DFT results

The W_Al defect in cubic Mo3Al in Pm-3n (Δμ_i ≤ 0 and vacancy E_f ≥ 0 as the only bounds on the rich limits, no limits from other compounds) was studied in optB86b-vdW on r2SCAN geometries (remark: not checked against measurements), where its defect formation energy of dissolved W, Mo-rich chemical potentials, bulk W reference equals 0.77 eV and its defect formation energy of dissolved W, Al-rich chemical potentials, bulk W reference equals 1.68 eV.

The La_Hf defect in hexagonal hafnium in P63/mmc was studied in DFT-r2SCAN (remark: not checked against measurements), where its solution energy of La relative to bulk La equals 1.18 eV.

Within DFT-r2SCAN, W on Ni's site in Ni2Si in Pnma (the lowest of the inequivalent sites) (remark: not checked against measurements) is found to have a heat of solution of tungsten (references: bulk W and bulk Ni) of 1.55 eV.

Within RPBE on r2SCAN geometries, the Os_Ru defect in tetragonal Ru2Al3 in I4/mmm (remark: not checked against measurements) is found to have a heat of solution of osmium (references: bulk Os and bulk Ru) of 0.53 eV.

The Be_Au defect in cubic purple plague in Fm-3m (Δμ_i ≤ 0 and vacancy E_f ≥ 0 as the only bounds on the rich limits, no limits from other compounds) was studied in DFT-r2SCAN (remark: not checked against measurements), where its defect formation energy of dissolved Be, Au-rich chemical potentials, bulk Be reference equals 1.74 eV and its defect formation energy of dissolved Be, Al-rich chemical potentials, bulk Be reference equals 0.28 eV.

Within PBEsol on r2SCAN geometries, a single Ni interstitial in H-free a-SiOC containing 9% C (charge state 0, ground-state site in each structural model, averaged over models) (remark: not checked against measurements; the glass is a bond-switching model) is found to have a solution energy relative to bulk Ni of 2.05 eV and an incorporation energy relative to an isolated Ni atom of -3.41 eV.

The Bi_Sc defect in cubic scandium trialuminide in Pm-3m was studied in DFT-r2SCAN (remark: not checked against measurements), where its heat of solution of bismuth (references: bulk Bi and bulk Sc) equals 5.09 eV.

The Ag_i defect in tetragonal TiTaN2 in I41/amd (chemically ordered alloy) was studied in PBEsol on r2SCAN geometries (remark: not checked against measurements; it pushes an atom of N off its site), where its solution energy of Ag relative to bulk Ag equals 11.43 eV.

Within RPBE on r2SCAN geometries, the Li_Zr defect in orthorhombic zirconium disilicide in Cmcm (remark: not checked against measurements) is found to have a heat of solution of lithium (references: bulk Li and bulk Zr) of 2.29 eV.

A vanadium substitutional on nickel in trigonal Ni2Al3 in P-3m1 was studied in DFT-r2SCAN (remark: not checked against measurements), where its heat of solution of vanadium (references: bulk V and bulk Ni) equals 2.69 eV.

The In_N defect in cubic hafnium nitride in Fm-3m was studied in DFT-r2SCAN (remark: not checked against measurements), where its defect formation energy of dissolved In, chemical potentials set by bulk In and N2 equals 11.23 eV.

Within PBEsol on rescaled r2SCAN geometries, F trapped at a vacancy of Ti in Ti5Si3 in P63/mcm (the lowest of the inequivalent Ti sites, F next to 5 Ti, including the vacancy's formation, F taken from HF with release of H2, removed Ti referred to the pure element) (remark: not checked against measurements; a site further from the vacancy may bind it more) is found to have a heat of solution without zero-point correction of 1.94 eV and a solution energy with zero-point vibrational energy (ZPVE) evaluated at the r2SCAN level of 1.88 eV.

The Fe_i defect in hexagonal molybdenum monocarbide in P-6m2 was studied in DFT-r2SCAN (remark: not checked against measurements), where its solution energy of Fe relative to bulk Fe equals 5.93 eV.

Within DFT-r2SCAN, the Cr_Nb defect in trigonal diniobium nitride in P-31m (Δμ_i ≤ 0 and vacancy E_f ≥ 0 as the only bounds on the rich limits, no limits from other compounds) (remark: not checked against measurements) is found to have a defect formation energy of dissolved Cr, Nb-rich chemical potentials, bulk Cr reference of 1.48 eV and a defect formation energy of dissolved Cr, N-rich chemical potentials, bulk Cr reference of -0.10 eV.

an additional antimony atom in the amorphous Si3N4 matrix (charge +1, Fermi level at the gap centre, ⟨lowest-energy site⟩ averaged over the simulation cells) was studied in DD-PBE0 on r2SCAN geometries (remark: not checked against measurements; a learned potential made the glass; the guest binds to a flaw of the glass in some cells), where its incorporation energy relative to an isolated Sb atom equals 0.53 eV.

Within PBEsol on rescaled r2SCAN geometries, Ar trapped at a vacancy of Si in Mo3Si in Pm-3n (Ar next to 12 Mo, including the vacancy's formation, Ar taken from Ar gas, removed Si referred to the pure element) (remark: not checked against measurements) is found to have a heat of solution without zero-point correction of 10.31 eV and a solution energy with zero-point vibrational energy (ZPVE) evaluated at the r2SCAN level of 10.33 eV.